Calculated properties

We ran r2SCAN+rVV10 on PrNdCl$_{6}$ (P-6) and found that its minimum neodymium–chlorine bond distance d$_{min}$ is 2.90 angstrom and its minimum praseodymium–chlorine bond distance d$_{min}$ is 2.91 angstrom.